Simulation summary

DD-PBE0 on HSE06 geometries gives the complex formed by sulfur substituting for arsenic and a gallium antisite on the arsenic site in zinc-blende GaAs (charge 0, spin 1/2, about C1 symmetry, nucleus: S with 4 Ga at 2.43 to 2.52 Å, part of the defect, 4.06 Å from the atom with the most spin) (remark: sensitive to the k-mesh) a ³³S quadrupolar coupling constant CQ of 4.76 MHz and a net spin within the atom's Voronoi cell of 0.000 electrons.
r²SCAN on HSE06 geometries gives sulfur substituting for oxygen in β-Ga2O3 (charge +3, spin 1/2, on the O site with 3 Ga at a mean 1.91 Å, about C1 symmetry, nucleus: S with 1 O at 1.58 Å and 2 Ga at 2.36 to 2.51 Å, part of the defect and with the most spin) (remark: this charge is never the stable one) a ³³S quadrupolar coupling constant CQ of 40.6 MHz and a net spin within the atom's Voronoi cell of 0.550 electrons.